First-principles data

We ran r2SCAN+rVV10//rev-vdW-DF2 on the reaction CH2CCH2* + O* → CH2CCH* + OH* on Ru(0001) (remark: the same calculation in rev-vdW-DF2 missed its lab check) and found that its activation barrier from the separately adsorbed reactants is 1.54 eV.